Calculated properties

cubic Y2O3 in Ia-3, Al on Y's site next to Zr on Y's site, charge 0, spin 1/2, on the Y site with 6 O at a mean 2.28 Å and the Y site with 6 O at a mean 2.28 Å, about C1 symmetry, nucleus: Y with 6 O at 2.24 to 2.42 Å, with the most spin
functional: PBEsol on HSE06 geometries
remark: hardly checked against measurements for such a metal; the orbital term is left out, and may be large; the isotropic part lacks core polarization
isotropic part of the ⁸⁹Y hyperfine tensor: -49.0 MHz
⁸⁹Y uniaxial hyperfine constant (A∥ − a_iso)/2: -3.79 MHz

hexagonal La2O3 in P-3m1, Al on La's site next to Y on La's site, charge -1, spin 1/2, about Cs symmetry, nucleus: Y with 7 O at 2.20 to 2.99 Å and 1 Al at 3.19 Å, part of the defect and with the most spin
functional: PBEsol on HSE06 geometries
remark: the isotropic part lacks core polarization
isotropic part of the ⁸⁹Y hyperfine tensor: -9.19 MHz
⁸⁹Y uniaxial hyperfine constant (A∥ − a_iso)/2: -1.16 MHz